DFT results

non-crystalline Si₃N₄ with 4.3 surface NH₂ and 4.3 surface NH per square nanometer, reaction RuO4 → RuO4* (in which the surface's Si-N bond parts) at a full inhibitor layer of pivalic acid (bound by tBuCOOH + NH2* → C5H9O2* + NH3; 3.4 per nm²), less one molecule per cell,, 1.16 nm² supercell, gas pressure 10 Pa by transition-state theory on HSE06-D3(BJ)//r²SCAN+rVV10 (remark: not checked against measurements; from a constrained structure, not a true saddle; its edge-sharing tetrahedra may be unusually reactive; one patch of a glass that a learned potential made; the slab has a lower form; with estimated vibrations) -> log10 of the rate constant of the reaction from the adsorbed state in s⁻¹ (250 °C) -48.1
(0001)-oriented Ru with a (2×2) superstructure of hcp-bound O (one O per four surface Ru atoms), reaction aniline → NHPh* + H* (by N-H scission, with the H going to the surface's O), 1.01 nm² supercell, gas pressure 10 Pa by transition-state theory on optB88-vdW//r²SCAN+rVV10 (remark: r2SCAN+rVV10 missed its lab check on sticking probabilities; the saddle may be that of another motion; with estimated vibrations) -> log10 of the rate constant of the reaction from the adsorbed state in s⁻¹ (250 °C) 4.0
amorphous HfO₂ film surface with an areal OH density of 6.7/nm², reaction HfCp2Cl2 → Hf(C5H5)2Cl* + Cl* (HfCp2Cl2 = dichlorobis(cyclopentadienyl)hafnium), 1.19 nm² supercell, gas pressure 10 Pa by transition-state theory on optB88-vdW//r²SCAN+rVV10 (remark: r2SCAN+rVV10 missed its lab check on sticking probabilities; a lower path may exist; one patch of a glass that a learned potential made) -> log10 of the rate constant of the reaction from the adsorbed state in s⁻¹ (250 °C) 4.8
amorphous SiO₂ film surface with an areal OH density of 4.1/nm², reaction O-[C4H12NSi]* + Hf(NMe2)4 → O-Hf(NMe2)3* + [C4H12NSi]NMe2 (Hf(NMe2)4 = tetrakis(dimethylamido)hafnium) at a full inhibitor layer of bis(dimethylamino)dimethylsilane (bound by SiMe2(NMe2)2 + H* → SiC4H12N* + C2H7N; 2.1 per nm²), less one molecule per cell,, 1.45 nm² supercell, gas pressure 10 Pa by transition-state theory on optB88-vdW//r²SCAN+rVV10 (remark: not checked against measurements; one patch of a glass that a learned potential made; the reference layer relaxed to a lower form; the slab has a lower form; with estimated vibrations) -> log10 of the rate constant of the reaction from the adsorbed state in s⁻¹ (250 °C) -5.9
clean tungsten (110) surface, reaction Mo(NtBu)2(NMe2)2 → Mo(NtBu)(NMe2)2* + NtBu* (Mo(NtBu)2(NMe2)2 = bis(tert-butylimido)bis(dimethylamido)molybdenum) at a full inhibitor layer of butylphosphonic acid (bound by BuPO3H2 → PC4H10O3* + ½ H2; 5.4 per nm²), 1.48 nm² supercell, gas pressure 10 Pa by transition-state theory on rev-vdW-DF2//r²SCAN+rVV10 (remark: not checked against measurements; a structure isn't fully relaxed; a surface atom is drawn up, over an unknown barrier; from a constrained structure, not a true saddle; its electronic state is in doubt; the inhibitors move aside, over an unknown barrier; the top may be a constrained point on the way into the layer; with estimated vibrations) -> log10 of the rate constant of the reaction from the adsorbed state in s⁻¹ (250 °C) -96.8
amorphous Al₂O₃ film surface with an areal OH density of 7.2/nm², reaction GeH4 → GeH3* + H*, 1.11 nm² supercell, gas pressure 10 Pa by transition-state theory on ωB97M-V//r²SCAN+rVV10 (remark: r2SCAN+rVV10 missed its lab check on sticking probabilities; includes a surface proton's move; one patch of a glass that a learned potential made; the slab has a lower form; with estimated vibrations) -> log10 of the rate constant of the reaction from the adsorbed state in s⁻¹ (250 °C) -1.2
clean TiN (100) facet, reaction [C2H5O]* + RuCp2 → C5H5* + [C2H5O]Ru(C5H5) (RuCp2 = bis(cyclopentadienyl)ruthenium) at a full inhibitor layer of ethanol (bound by EtOH → C2H5O* + ½ H2; 6.7 per nm²), less one molecule per cell,, 1.78 nm² supercell, gas pressure 10 Pa by transition-state theory on rev-vdW-DF2//r²SCAN+rVV10 (remark: not checked against measurements; a lower path may exist; from a constrained structure, not a true saddle; its electronic state is in doubt; with estimated vibrations) -> log10 of the rate constant of the reaction from the adsorbed state in s⁻¹ (250 °C) -32.9
amorphous Ta₂O₅ film surface with an areal OH density of 4.7/nm², reaction O-[C5H13O2Si]* + Hf(NMe2)4 → O-Hf(NMe2)3* + [C5H13O2Si]NMe2 (Hf(NMe2)4 = tetrakis(dimethylamido)hafnium) at a full inhibitor layer of trimethoxy(propyl)silane (bound by Si(nPr)(OMe)3 + H* → SiC5H13O2* + CH4O; 1.6 per nm²), 1.27 nm² supercell, gas pressure 10 Pa by transition-state theory on optB88-vdW//r²SCAN+rVV10 (remark: not checked against measurements; an unconfirmed saddle; one patch of a glass that a learned potential made; the slab has a lower form; with estimated vibrations) -> log10 of the rate constant of the reaction from the adsorbed state in s⁻¹ (250 °C) -11.1
amorphous TiO₂ film surface with an areal OH density of 4.1/nm², reaction Ru(tmm)(CO)3 → Ru(tmm)(CO)2* + CO (Ru(tmm)(CO)3 = tricarbonyl(trimethylenemethane)ruthenium) at a full inhibitor layer of ethanol (bound by EtOH + OH* → C2H5O* + H2O; 4.1 per nm²), 1.46 nm² supercell, gas pressure 10 Pa by transition-state theory on optB88-vdW//r²SCAN+rVV10 (remark: not checked against measurements; one patch of a glass that a learned potential made; with estimated vibrations) -> log10 of the rate constant of the reaction from the adsorbed state in s⁻¹ (250 °C) -6.1
clean copper (111) surface, reaction Hf(NMe2)4 → C8H23HfN4* + H* (by C-H scission; Hf(NMe2)4 = tetrakis(dimethylamido)hafnium) at a full inhibitor layer of hexanethiol (bound by HexSH → C6H13S* + ½ H2; 6.1 per nm²), 1.48 nm² supercell, gas pressure 10 Pa by transition-state theory on rev-vdW-DF2//r²SCAN+rVV10 (remark: not checked against measurements; a surface atom is drawn up, over an unknown barrier; an inhibitor lifts off the surface, over an unknown barrier; from a constrained structure, not a true saddle; includes a rearrangement of the surface; with estimated vibrations) -> log10 of the rate constant of the reaction from the adsorbed state in s⁻¹ (250 °C) -25.8
hydroxylated monoclinic ZrO2(-111), with 4.5 bridging OH per nm², carrying the product of O-H* + Ru(tmm)(CO)3 → O-Ru(CO)3(tmm·H)*, reaction Ru(CO)3(tmm·H)* + H2 → RuH(CO)3* + tmm·H2, 1.33 nm² supercell, gas pressure 10 Pa by transition-state theory on optB88-vdW//r²SCAN+rVV10 (remark: not checked against measurements; with estimated vibrations) -> log10 of the rate constant of the reaction from the adsorbed state in s⁻¹ (250 °C) -0.2
AlN(0001) surface terminated by NH₂ on three quarters of the top Al and by NH₃ on the remaining quarter, reaction N-H* + Mo(MeCp)(CO)2(NO) → N-Mo(CO)2(NO)* + MeCpH (Mo(MeCp)(CO)2(NO) = dicarbonyl(methylcyclopentadienyl)(nitrosyl)molybdenum), 1.00 nm² supercell, gas pressure 10 Pa by transition-state theory on rev-vdW-DF2//r²SCAN+rVV10 (remark: this method missed its lab check on sticking probabilities; a higher saddle may lie on the way; the polar slab has an unscreened field; with estimated vibrations) -> log10 of the rate constant of the reaction from the adsorbed state in s⁻¹ (250 °C) -14.8
clean molybdenum (110) surface, reaction Mo(NtBu)2(NMe2)2 → Mo(NtBu)(NMe2)2* + NtBu* (Mo(NtBu)2(NMe2)2 = bis(tert-butylimido)bis(dimethylamido)molybdenum) at a full inhibitor layer of pyridine (bound by pyridine → C5H4N* + ½ H2; 4.6 per nm²), less one molecule per cell,, 1.54 nm² supercell, gas pressure 10 Pa by transition-state theory on optB88-vdW//r²SCAN+rVV10 (remark: not checked against measurements; from a constrained structure, not a true saddle; its electronic state is in doubt; the inhibitors move aside, over an unknown barrier; with estimated vibrations) -> log10 of the rate constant of the reaction from the adsorbed state in s⁻¹ (250 °C) -38.3